First-principles data

When 2 H added to a regular C-C bond near the interface of SiO2 on polar-face 4H-SiC (model 4) (1.1 Å from the SiO2/4H-SiC(0001) Si-face interface (interface 1), on the 4H-SiC side) is calculated with HISS (remark: one site in one model; a metastable level in HSE06; the same calculation in HSE06 missed its lab check), the transition level above valence band of 4H-SiC (+1/0) is 0.16 eV and the transition level above valence band of 4H-SiC (-1/-2) is 3.00 eV.
We ran HISS on a near-interface carbon interstitial in Al2O3/4H-SiC(0001) (4.0 Å into the amorphous Al2O3 from interface 2, the C face, (000-1), of 4H-SiC against Al2O3, bonded to 1 Al + 2 O at charge +2, bonded to 5 Al at charge -4) (remark: one site in one model; the glass itself may hold the carrier; includes a wider rearrangement of the stack; the defect moves or rebonds away from this site; its depth differs with its charge; the same calculation in HSE06 missed its lab check) and found that its transition level above valence band of 4H-SiC (-3/-4) is 3.35 eV.